## amorphous SiO₂ surface bearing 4.1 OH groups per nm², MoO2Cl2 adsorbed on a full inhibitor layer of phenylphosphonic acid (bound by PhPO3H2 + OH* → PC6H6O3* + H2O; 3.4 per nm²), lateral cell area 1.45 nm², under 10 Pa of gas
transition-state theory on HSE06-D3(BJ)//r2SCAN+rVV10 results
remark: not checked against measurements; one patch of a glass that a learned potential made; the slab has a lower form; with estimated vibrations
log10 of the equilibrium fractional coverage by the intact molecule, ignoring reactions (400 °C): -5.3

## amorphous HfO₂ surface bearing 6.7 OH groups per nm², H2O adsorbed on a full inhibitor layer of octylphosphonic acid (bound by OctPO3H2 + OH* → PC8H17O3* + H* + H2O; 5.0 per nm²), lateral cell area 1.19 nm², under 10 Pa of gas
transition-state theory on ωB97M-V//r2SCAN+rVV10 results
remark: r2SCAN+rVV10 missed its lab check on layers' densities and losses; one patch of a glass that a learned potential made
log10 of the equilibrium fractional coverage by the intact molecule, ignoring reactions (250 °C): -10.1

## bare W(110), SiH3(NSi2H6) adsorbed on a full inhibitor layer of aniline (bound by aniline → C6H6N* + ½ H2; 2.7 per nm²), 1.48 nm² cell, gas at 10 Pa
transition-state theory on optB88-vdW//r2SCAN+rVV10 results
remark: not checked against measurements; it binds more strongly between the inhibitors; with estimated vibrations
log10 of the equilibrium fractional coverage by the intact molecule, ignoring reactions (250 °C): -5.2

## β-Si3N4(0001) with 6.0 OH and 6.0 NH per nm², carrying the product of O-H* + Ru(acac)2(CO)2 → O-Ru(acac)(CO)2* + Hacac, H2 adsorbed, lateral cell area 1.50 nm², under 10 Pa of gas
transition-state theory on r2SCAN+rVV10 results
remark: not checked against measurements; the precursor's own reaction is doubtful; the slab has a lower form
log10 of the equilibrium fractional coverage by the intact molecule, ignoring reactions (250 °C): -7.6

## bare Cu(111), dicarbonyl(cyclopentadienyl)(ethyl)ruthenium adsorbed on a full inhibitor layer of butanethiol (bound by BuSH → C4H9S* + ½ H2; 6.1 per nm²), less one molecule per cell,, 1.48 nm² cell, gas at 10 Pa
transition-state theory on optB88-vdW//r2SCAN+rVV10 results
remark: not checked against measurements; with estimated vibrations
log10 of the equilibrium fractional coverage by the intact molecule, ignoring reactions (250 °C): -7.8

## TiN(111), with a full layer of O in the places of the next N, and H on one O in three, tetrakis(dimethylamido)hafnium adsorbed on a full inhibitor layer of 3-hexyne (bound by hexyne + H* → C6H11*; 3.1 per nm²), less one molecule per cell,, 1.62 nm² cell, gas at 10 Pa
transition-state theory on optB88-vdW//r2SCAN+rVV10 results
remark: not checked against measurements; with estimated vibrations
log10 of the equilibrium fractional coverage by the intact molecule, ignoring reactions (250 °C): -8.1

## amorphous Al₂O₃ surface bearing 7.2 OH groups per nm², MoO2Cl2 adsorbed on a full inhibitor layer of pinacolborane (bound by HBpin + H* → BC6H12O2* + H2; 2.7 per nm²), lateral cell area 1.11 nm², under 10 Pa of gas
transition-state theory on HSE06-D3(BJ)//r2SCAN+rVV10 results
remark: not checked against measurements; one patch of a glass that a learned potential made; the slab has a lower form; with estimated vibrations
log10 of the equilibrium fractional coverage by the intact molecule, ignoring reactions (400 °C): -8.0

## pristine Ru(0001), tricarbonyl(trimethylenemethane)ruthenium adsorbed on a full inhibitor layer of octylphosphonic acid (bound by OctPO3H2 → PC8H18O3* + ½ H2; 5.7 per nm²), lateral cell area 1.57 nm², under 10 Pa of gas
transition-state theory on optB88-vdW//r2SCAN+rVV10 results
remark: not checked against measurements; with estimated vibrations
log10 of the equilibrium fractional coverage by the intact molecule, ignoring reactions (250 °C): -9.9

## pristine Pt(111), bis(2,4-dimethylpentadienyl)ruthenium adsorbed, lateral cell area 1.07 nm², under 10 Pa of gas
transition-state theory on r2SCAN+rVV10 results
remark: its electronic state is in doubt; the adsorbed molecule has a nearly broken bond
log10 of the equilibrium fractional coverage by the intact molecule, ignoring reactions (250 °C): 0.0

## Si₀.₅Ge₀.₅(100) terminated with OH on the Si atom and H on the Ge atom of every dimer, on alternate sides of the row, MoF6 adsorbed, lateral cell area 1.22 nm², under 10 Pa of gas
transition-state theory on r2SCAN+rVV10 results
remark: not checked against measurements; an electron probably moves on adsorption; one random arrangement of the alloy
log10 of the equilibrium fractional coverage by the intact molecule, ignoring reactions (250 °C): -2.5